Calculated properties

Mg2TlSn2As5 in C222, no. 21 by HSE → calculated least direct gap 0.70 eV, calculated band gap with spin-orbit coupling 0.58 eV
Ca2ZnSn2O7 in Cmc21 by r2SCAN+rVV10 → net moment 0.00 μB per atom
Pt4HgSn7 in P-43m, no. 215 by BEEF-vdW → net moment 0.00 μB per atom
Li2SnO3 in C2/m by G0W0 with spin-orbit coupling → calculated band gap 6.02 eV
TlBiO3 in R-3 by vdW-DF3-opt2 → energy of formation -0.91 eV per atom
ZnGeN2 in I-42d by an optimally tuned hybrid (PBE-based) → tuned share of exact exchange at short range 21.3 %, spread of the Wannier function that it's tuned on 1.50 Å²
NaSc6N2 in P-3m1, no. 164 by GGA-PBEsol → net moment 0.03 μB per atom
Mn3Pt4Al in P4/mmm, no. 123 by r²SCAN → energy of formation -0.85 eV per atom